Simulation summary

Compound & Space group & Method & Result \\
\hline
cubic Sr₄As & #221 & r²SCAN+rVV10 & Im ε_inter at ħω = 0.5 eV 25; Im ε_inter at ħω = 0.75 eV 22; Im ε_inter at ħω = 1 eV 16; Im ε_inter at ħω = 1.25 eV 15; Im ε_inter at ħω = 1.5 eV 8.7; Im ε_inter at ħω = 2 eV 6.2 \\
monoclinic Y₄CuTe₂Se & #10 & r²SCAN+rVV10 & Im ε_inter at ħω = 0.5 eV 36; Im ε_inter at ħω = 0.75 eV 30; Im ε_inter at ħω = 1 eV 22; Im ε_inter at ħω = 1.25 eV 14; Im ε_inter at ħω = 1.5 eV 8.6; Im ε_inter at ħω = 2 eV 5.8 \\
monoclinic Pt₉SnSb₂ & #10 & r²SCAN & Im ε_inter at ħω = 0.5 eV 49; Im ε_inter at ħω = 0.75 eV 35; Im ε_inter at ħω = 1 eV 23; Im ε_inter at ħω = 1.25 eV 19; Im ε_inter at ħω = 1.5 eV 21; Im ε_inter at ħω = 2 eV 36 \\
tetragonal CaBe₂Ge₂ & #129 & r²SCAN & Im ε_inter at ħω = 0.5 eV 14; Im ε_inter at ħω = 0.75 eV 14; Im ε_inter at ħω = 1 eV 19; Im ε_inter at ħω = 1.25 eV 11; Im ε_inter at ħω = 1.5 eV 9.1; Im ε_inter at ħω = 2 eV 8.6 \\
tetragonal Zr₂SiAsSe₂ & #115 & r²SCAN+rVV10 & Im ε_inter at ħω = 0.5 eV 25; Im ε_inter at ħω = 0.75 eV 12; Im ε_inter at ħω = 1 eV 12; Im ε_inter at ħω = 1.25 eV 13; Im ε_inter at ħω = 1.5 eV 12; Im ε_inter at ħω = 2 eV 12 \\
TlCePdSe3 & P21/m & r²SCAN+rVV10 & Im ε_inter at ħω = 0.5 eV 5.2; Im ε_inter at ħω = 0.75 eV 7.1; Im ε_inter at ħω = 1 eV 6.5; Im ε_inter at ħω = 1.25 eV 6.7; Im ε_inter at ħω = 1.5 eV 7.5; Im ε_inter at ħω = 2 eV 7.4 \\
tetragonal W₂Rh₉Cu & #123 & r²SCAN & Im ε_inter at ħω = 3 eV 27; Im ε_inter at ħω = 5 eV 7.0 \\
Sr2Au4ZnGe3 & P-4m2 & r²SCAN & Im ε_inter at ħω = 0.5 eV 46; Im ε_inter at ħω = 0.75 eV 38; Im ε_inter at ħω = 1 eV 26; Im ε_inter at ħω = 1.25 eV 20; Im ε_inter at ħω = 1.5 eV 17; Im ε_inter at ħω = 2 eV 18 \\
rhombohedral barium bismuthate (BaBiO₃) & #148 & r²SCAN & Im ε_inter at ħω = 3 eV 0.92; Im ε_inter at ħω = 5 eV 3.4 \\
tetragonal Y₂IrGe₂ & #127 & r²SCAN & Im ε_inter at ħω = 0.5 eV 29; Im ε_inter at ħω = 0.75 eV 20; Im ε_inter at ħω = 1 eV 19; Im ε_inter at ħω = 1.25 eV 12; Im ε_inter at ħω = 1.5 eV 11; Im ε_inter at ħω = 2 eV 13 \\
Y12Cu5In & Immm & r²SCAN & Im ε_inter at ħω = 3 eV 8.3; Im ε_inter at ħω = 5 eV 5.4 \\
tetragonal Ca₅Au₂Ga & #140 & r²SCAN & Im ε_inter at ħω = 3 eV 2.7; Im ε_inter at ħω = 5 eV 4.5 \\
LaMg5Pd2 & Immm & r²SCAN & Im ε_inter at ħω = 0.5 eV 107; Im ε_inter at ħω = 0.75 eV 61; Im ε_inter at ħω = 1 eV 37; Im ε_inter at ħω = 1.25 eV 26; Im ε_inter at ħω = 1.5 eV 17; Im ε_inter at ħω = 2 eV 10 \\
Y3RuGa3 & C2/m & r²SCAN & Im ε_inter at ħω = 0.5 eV 57; Im ε_inter at ħω = 0.75 eV 37; Im ε_inter at ħω = 1 eV 32; Im ε_inter at ħω = 1.25 eV 26; Im ε_inter at ħω = 1.5 eV 22; Im ε_inter at ħω = 2 eV 16 \\
tetragonal CaLa₄Te₅ & #87 & r²SCAN+rVV10 & Im ε_inter at ħω = 0.5 eV 22; Im ε_inter at ħω = 0.75 eV 6.1; Im ε_inter at ħω = 1 eV 3.1; Im ε_inter at ħω = 1.25 eV 2.5; Im ε_inter at ħω = 1.5 eV 2.4; Im ε_inter at ħω = 2 eV 3.2 \\
tetragonal Hf₄PtGe & #124 & r²SCAN & Im ε_inter at ħω = 0.5 eV 80; Im ε_inter at ħω = 0.75 eV 53; Im ε_inter at ħω = 1 eV 36; Im ε_inter at ħω = 1.25 eV 28; Im ε_inter at ħω = 1.5 eV 20; Im ε_inter at ħω = 2 eV 19 \\
trigonal TiSnNbO₆ & #163 & r²SCAN+U & Im ε_inter at ħω = 0.5 eV 7.6; Im ε_inter at ħω = 0.75 eV 9.0; Im ε_inter at ħω = 1 eV 9.0; Im ε_inter at ħω = 1.25 eV 4.5; Im ε_inter at ħω = 1.5 eV 1.2; Im ε_inter at ħω = 2 eV 1.3 \\
HoPtGe & Pnma & r²SCAN & Im ε_inter at ħω = 0.5 eV 28; Im ε_inter at ħω = 0.75 eV 24; Im ε_inter at ħω = 1 eV 21; Im ε_inter at ħω = 1.25 eV 16; Im ε_inter at ħω = 1.5 eV 18; Im ε_inter at ħω = 2 eV 14 \\
orthorhombic LaMg₂Pt & #63 & r²SCAN & Im ε_inter at ħω = 3 eV 9.1; Im ε_inter at ħω = 5 eV 5.6 \\
1T-TiSeS & P3m1 & r²SCAN+rVV10 & Im ε_inter at ħω = 0.5 eV 8.0; Im ε_inter at ħω = 0.75 eV 10; Im ε_inter at ħω = 1 eV 10; Im ε_inter at ħω = 1.25 eV 12; Im ε_inter at ħω = 1.5 eV 23; Im ε_inter at ħω = 2 eV 12 \\
orthorhombic CrNi₂B₄ & #71 & r²SCAN & Im ε_inter at ħω = 3 eV 13; Im ε_inter at ħω = 5 eV 8.6 \\
orthorhombic Hf₂BC & #63 & r²SCAN & Im ε_inter at ħω = 3 eV 13; Im ε_inter at ħω = 5 eV 8.3 \\
tetragonal Ti₃PdN & #140 & r²SCAN & Im ε_inter at ħω = 0.5 eV 35; Im ε_inter at ħω = 0.75 eV 33; Im ε_inter at ħω = 1 eV 36; Im ε_inter at ħω = 1.25 eV 31; Im ε_inter at ħω = 1.5 eV 26; Im ε_inter at ħω = 2 eV 16 \\
rhombohedral Nb₃Cr₈Al & #160 & r²SCAN & Im ε_inter at ħω = 3 eV 24; Im ε_inter at ħω = 5 eV 12 \\